| formula | case | functional | remark | result |
|---|---|---|---|---|
| gas-phase dissociation Rh(EtCp)(CO)2 → Rh(CO)2 + EtCp | - | PBE0-D3(BJ)//ωB97X-D3(BJ) | not checked against measurements | bond dissociation energy at 0 K 3.68 eV |
| amorphous WO3 with an OH density of 4.1 nm⁻², as a model of native W oxide | reaction Hf(NMe2)4 → HfC8H24N4(H2)* (in which the surface's O-H bond parts, with what it took from the surface in brackets; Hf(NMe2)4 = tetrakis(dimethylamido)hafnium) at a full inhibitor layer of acetic acid (bound by AcOH + OH* → C2H3O2* + H2O; 3.4 per nm²), less one molecule per cell,, 1.46 nm² cell, gas at 10 Pa | transition-state theory on rev-vdW-DF2//r²SCAN+rVV10 | not checked against measurements; one patch of a glass that a learned potential made; with estimated vibrations | log10 of the rate constant of the reaction from the adsorbed state in s⁻¹ (250 °C) 5.4 |
| hydroxylated m-ZrO2(-111) with 4.5 bridging OH/nm² | HfCl4 adsorbed on a full inhibitor layer of bis(dimethylamino)dimethylsilane (bound by SiMe2(NMe2)2 + H* → SiC4H12N* + C2H7N; 2.3 per nm²), 1.33 nm² cell | transition-state theory on ωB97M-V//r²SCAN+rVV10 | not checked against measurements; the reference layer relaxed to a lower form; with estimated vibrations | log10 of the rate constant of molecular desorption in s⁻¹ (150 °C) 12.9 |
| gas-phase dissociation HfF4(thf) → HfF4 + THF | thf: tetrahydrofuran | r²SCAN-D4//ωB97X-D3(BJ) | not checked against measurements | bond dissociation energy at 0 K 1.02 eV |
| Zn single atom on free-standing 1L 1H-MoS2 with three S column vacancies about one ring | - | r²SCAN+rVV10 | not checked against measurements; leaving the opening costs more | barrier to pass through the sheet from where it lands 1.67 eV |
| gas-phase reaction BiBr → Bi + Br | - | ωB97M-V//PBE0-D3(BJ) | not checked against measurements; spin-orbit coupling is treated only roughly | bond dissociation enthalpy at 298 K 244.4 kJ/mol; Gibbs energy of reaction at 298 K and 1 bar 216 kJ/mol; Gibbs energy of reaction at 500 K and 1 bar 196 kJ/mol; Gibbs energy of reaction at 700 K and 1 bar 176 kJ/mol |
| reduced-density amorphous InGaZnO4 (ρ = 5.53 g cm⁻³) | O atom (bonded to 1 In, 1 Ga and 2 Zn; to 2 In, 1 Ga and 1 Zn without the defect; 2.78 Å from the defect) at an O vacancy (charge +2; the missing O was bonded to 2 In and 2 Zn; nearest metals In at 2.0 Å, Zn at 2.5 Å, In at 2.6 Å, Zn at 3.1 Å and Zn at 3.3 Å) | r²SCAN | not checked against measurements; a learned potential made the glass; includes a lasting rearrangement of the glass; without the cell's charged background, about 0.2 eV higher per unit of positive charge; with the core hole its sign may differ | initial-state O 1s binding-energy shift (relative to its element's mean in the defect-free film) 0.50 eV; initial-state O 1s binding-energy shift (relative to the same atom without the defect) 0.10 eV |
| gas-phase silyl group transfer between SnCl4 and Si2H6 producing Sn(SiH3)Cl3 and SiH3Cl | - | r²SCAN-D4//ωB97X-D3(BJ) | not checked against measurements | reaction enthalpy at 298 K -54.4 kJ/mol |